DFT results

1. UNiB4 (I4/mmm), P replacing B (P_B) (3-fold site), 1 of 32 replaced: PBEsol density of states within about 0.4 eV of the Fermi level 0.953 states/eV per atom, spin polarisation near the Fermi level 27.55 %, net spin moment of the cell 8.07 μB, largest spin moment on one atom 0.946 μB